Simulation summary

Calculations on CsGeI₃ (space group P4/mbm) (cell parameters taken from CsSnI₃) with PBE0@PBE yield a calculated bandgap of 2.15 eV. In experiments on unstrained CsGeI3 (R3m), the band gap is 1.53 eV.

With WC, we obtain for Co₃Fe₄Ni (space group P4/mmm) (uniaxial strain ∥ [110]: +1.5%, transverse dimensions constant) a calculated bandgap of 0.00 eV.

With PBE+D3(BJ), we obtain for W2SSe3 (space group P-6m2) (-3% uniaxial strain along [11-20]) a calculated bandgap of 0.55 eV.

With HSE06@PBE, we obtain for CLi (space group Immm) ((001)-plane biaxial strain: +2.4%) a calculated bandgap of 4.65 eV.

Calculations on ReSe₄Ti (space group P-6m2) (at 0.5 GPa) with PBE+D3(BJ) yield a calculated bandgap of 0.00 eV.

With DFT-PBEsol, we obtain for O₂SeV₂ (space group I4₁md) (at 3 GPa) a calculated bandgap of 0.00 eV.

With DFT (LDA), we obtain for cubic SrSnO3 (space group Pm-3m) a calculated bandgap of 1.29 eV. When SrSnO3 (orthorhombic perovskite, Pnma) is measured, the band gap is 4.27 eV (indirect).

With DFT-PBEsol, we obtain for Ag₃Cu₂NiSn₂ (space group Pmm2) ((010)-plane biaxial strain: -1.5%) a calculated bandgap of 0.00 eV.